DFT results

## diamond cubic Si (Fd-3m), interstitial Mn, charge 0, spin 3/2, about C3v symmetry, nucleus: Si with 4 Si at 2.36 to 2.42 Å and 1 Mn at 2.70 Å, 2.7 Å from the atom with the most spin, mean of 3 alike
PBEsol on HSE06 geometries results
remark: the isotropic part lacks core polarization
isotropic ²⁹Si hyperfine coupling a: -1.65 MHz
axial ²⁹Si hyperfine coupling b (A∥ = a + 2b): -1.87 MHz